[HSE06 (partly with r2SCAN force constants) + T-matrix and Boltzmann transport] 4H-silicon carbide (space group P6₃mc), platinum replacing carbon, 4H, C(k) site, neutral charge state, defect concentration 1×10²⁰ cm⁻³, directionally averaged (remark: the same calculation in r2SCAN missed its lab check; from a small supercell, whose images affect the defect strongly): kL (T = 300 K, boundary scattering length 20 nm) = 24.0 W/m·K, kL (T = 300 K, boundary scattering length 100 nm) = 47.1 W/m·K, kL (T = 300 K, boundary scattering length 1000 nm) = 68.4 W/m·K